Calculated properties

Crystal  Case  Functional  Remark  Result
amorphous GaZnO_x (Ga/Zn = 2/1)  O atom (bonded to 3 Ga; to 3 Ga and 1 Zn without the defect; 2.99 Å from the defect) at interstitial H (charge -1; as a hydroxyl; nearest metals Zn at 2.4 Å, Zn at 2.5 Å, Zn at 2.6 Å, Zn at 2.8 Å and Ga at 2.8 Å)  LAK on r²SCAN geometries  such values missed their lab check; a learned potential made the glass; metals trap two of the electrons, and in HSE06 such forms are almost never as stable as charge +1; includes a lasting rearrangement of the glass  ¹⁷O quadrupolar coupling constant C_Q 3.46 MHz
InGaZnO4 (amorphous)  O atom (neighbours Ga at 1.84 Å (which has 4 O), In at 2.12 Å (5 O), In at 2.16 Å (5 O); 3.27 Å from the defect) at an O vacancy holding one H (charge -1; as H on metal; the missing O was bonded to 3 In and 1 Ga; nearest metals Ga at 1.5 Å, Zn at 1.9 Å, Ga at 2.2 Å, Zn at 3.2 Å and Ga at 3.3 Å)  HSE06 on r²SCAN geometries  such values missed their lab check; a learned potential made the glass; metals trap two of the electrons, and in HSE06 such forms are almost never as stable as charge +1  ¹⁷O quadrupolar coupling constant C_Q 5.38 MHz; asymmetry parameter of the nuclear quadrupole interaction 0.31
amorphous In-Ga oxide (In:Ga = 1:1)  O atom (bonded to 2 In and 1 Ga at 1.84 to 2.20 Å), defect-free, quenched sample 3  HSE06 on r²SCAN geometries  such values missed their lab check; a learned potential made the glass  ¹⁷O quadrupolar coupling constant C_Q 5.11 MHz
amorphous mixed oxide of indium, gallium and zinc in the atomic proportions 5:1:6  O atom (bonded to 2 In and 2 Zn; 2.80 Å from the defect) at an O vacancy (charge +2; the missing O was bonded to 2 In and 2 Zn; nearest metals Zn at 2.3 Å, In at 2.4 Å, Zn at 2.5 Å, In at 2.6 Å and Zn at 3.0 Å)  LAK on r²SCAN geometries  such values missed their lab check; a learned potential made the glass  ¹⁷O quadrupolar coupling constant C_Q -1.97 MHz
amorphous mixed oxide of indium, gallium and zinc in the atomic proportions 1:4:1  O atom (bonded to 2 In and 1 Ga; 2.82 Å from the defect) at an O vacancy holding one H (charge +1; as H on metal; the missing O was bonded to 1 In and 2 Ga; nearest metals Ga at 1.7 Å, Ga at 1.9 Å, In at 2.2 Å, Ga at 3.4 Å and In at 3.4 Å)  HSE06 on r²SCAN geometries  such values missed their lab check; a learned potential made the glass  ¹⁷O quadrupolar coupling constant C_Q 5.21 MHz
Ga2O3 (amorphous)  O atom (bonded to 3 Ga; 2.96 Å from the defect) (the higher in coupling of 2 such) at an O vacancy (charge 0; the missing O was bonded to 3 Ga; nearest metals Ga at 1.3 Å, Ga at 1.7 Å, Ga at 3.0 Å, Ga at 3.2 Å and Ga at 3.3 Å)  HSE06 on r²SCAN geometries  such values missed their lab check; a learned potential made the glass; includes a lasting rearrangement of the glass  ¹⁷O quadrupolar coupling constant C_Q 5.97 MHz
amorphous mixed oxide of indium, gallium and zinc in the atomic proportions 2:1:2  O atom (bonded to 2 Ga and 1 Zn; 3.49 Å from the defect) at an O vacancy holding one H (charge +1; as H on metal; the missing O was bonded to 2 In and 2 Zn; nearest metals Zn at 1.8 Å, Zn at 1.9 Å, In at 2.2 Å, In at 2.6 Å and Ga at 3.4 Å)  LAK on r²SCAN geometries  such values missed their lab check; a learned potential made the glass  ¹⁷O quadrupolar coupling constant C_Q 3.59 MHz
amorphous mixed oxide of indium, gallium and zinc in the atomic proportions 1:1:4  O atom (bonded to 3 Zn; to 4 Zn without the defect; 3.34 Å from the defect) at an O vacancy holding one H (charge -1; as H on metal; the missing O was bonded to 1 Ga and 2 Zn; nearest metals Zn at 1.6 Å, Zn at 1.7 Å, Zn at 2.1 Å, Zn at 2.2 Å and Zn at 3.3 Å)  HSE06 on r²SCAN geometries  such values missed their lab check; a learned potential made the glass; it may ionize in a larger cell; metals trap two of the electrons, and in HSE06 such forms are almost never as stable as charge +1; includes a lasting rearrangement of the glass  ¹⁷O quadrupolar coupling constant C_Q 4.52 MHz